Simulation summary

With transition-state theory on rev-vdW-DF2//r2SCAN+rVV10, we obtain for the reaction Ru(EtCp)2 → C14H17Ru* + H* (by C-H scission; Ru(EtCp)2 = bis(ethylcyclopentadienyl)ruthenium) at a full inhibitor layer of acetic acid (bound by AcOH → C2H3O2* + ½ H2; 7.4 per nm²), less one molecule per cell, on bare W(110) surface (1.48 nm² cell, gas at 10 Pa) (remark: not checked against measurements; with estimated vibrations) an activation energy for reaction out of the adsorbed state from the Arrhenius equation at 250 °C of 1.57 eV, a common logarithm of the forward reaction rate coefficient (per second, from the adsorbed state) at 250 °C of -2.5, a base-10 logarithm of the reverse rate coefficient in s⁻¹ at 250 °C of 10.2 and a log10 of the reactive sticking probability at 250 °C of -18.3.